Within GLLB-SC, Bi2Te2Se [R3m] is found to have an electron band mass of 0.13 m_e.
Pb3LaTa3O12 [R3m] (+2% uniaxial strain along [0001]) was studied in PBEsol (remark: doubtful), where its electron band mass equals 0.79 m_e.
Within PBE, PbFCl-type ZrOS (biaxially strained by -1.5% in the (001) plane) is found to have an electron band mass of 0.42 m_e.
Within PBE, NaBiZr2O6 [P4mm] is found to have an electron band mass of 1.02 m_e.
Within GFN1-xTB (tight binding), 14H-SiC (biaxially strained by -3% in the (10-10) plane) is found to have an electron band mass of 0.63 m_e. Experiment gives unstrained SiC (α, P63mc) an electron mass of 0.6 m_e (averaged effective mass).
Within r²SCAN, Ca2YInSe5 [Cmc21] is found to have an electron band mass of 0.42 m_e.
Within rev-vdW-DF2, KLiTe [P4/nmm] is found to have an electron band mass of 0.21 m_e.
Within PBE, Sr2HfZrO6 [P4/mbm] is found to have an electron band mass of 0.67 m_e.
Na2TaNbO6 [R3] (+2% biaxial strain in the (0001) plane) was studied in PBE (remark: doubtful), where its electron band mass equals 3.03 m_e.
Within LDA, MgZn2O3 [P3m1] (biaxially strained by +1.5% in the (10-10) plane) is found to have an electron band mass of 0.23 m_e.
cubic diamond (C) (biaxially strained by -2% in the (001) plane) was studied in r²SCAN, where its electron band mass equals 0.37 m_e. In the lab, unstrained C (diamond, Fd-3m) shows an electron mass of 0.386 m_e (single crystal, conductivity, time-resolved cyclotron resonance).
Ba5P4 [Pnma] was studied in r²SCAN (remark: doubtful), where its electron band mass equals 1.77 m_e.
Within TPSS, In8GeSiO16 [P-1] (external pressure of 2 GPa) is found to have an electron band mass of 0.22 m_e.
paraelectric SbSI [Pnma] (+2.4% [010] uniaxial strain) was studied in rev-vdW-DF2, where its electron band mass equals 0.33 m_e.
Within RPBE, In2GaAlO6 [P-6m2] is found to have an electron band mass of 0.24 m_e.
CdZnS2 [P3m1] (biaxially strained by +3% in the (0001) plane) was studied in GLLB-SC, where its electron band mass equals 0.17 m_e.